PBE+D3(BJ) gives Sn4SSe5Te2 [P3m1, #156] a DOS near EF (about ±0.4 eV) of 0.280 states/eV per atom.
PBEsol+SOC gives HfTaMoC3 [P-3m1] (P-3m1 order with 33% unlike pairs) a DOS near EF (about ±0.4 eV) of 0.346 states/eV per atom.
LAK gives HfV5CN5 [P3m1, #156] (biaxially strained by -2.4% in the (0001) plane) a DOS near EF (about ±0.4 eV) of 0.556 states/eV per atom.
MS2 predicts that Ta5Ge3 [I4/mcm, #140] has a DOS near EF (about ±0.4 eV) of 0.375 states/eV per atom.
r²SCAN gives ordered Ta0.5Nb0.5C [Imma, #74] (remark: doubtful) a DOS near EF (about ±0.4 eV) of 0.324 states/eV per atom.
BLYP gives ordered NiGe0.125Si0.875 [Cm, #8] (biaxially strained by -1.6% in the (001) plane) a DOS near EF (about ±0.4 eV) of 0.275 states/eV per atom.
PBE predicts that Pu2C3-type La2C3 (biaxially strained by +0.8% in the (001) plane) has a DOS near EF (about ±0.4 eV) of 0.670 states/eV per atom, a strain energy per atom of 1.206 meV/atom and an average of the two in-plane principal stresses (tension taken as positive) of 1.426 GPa.
LDA predicts that BaPb3 [R-3m, #166] (uniaxial ε_[0001] = +2%, ε⊥ = 0) has a DOS near EF (about ±0.4 eV) of 0.484 states/eV per atom, a strain energy per atom of 2.772 meV/atom and a tension-positive uniaxial stress of 1.490 GPa.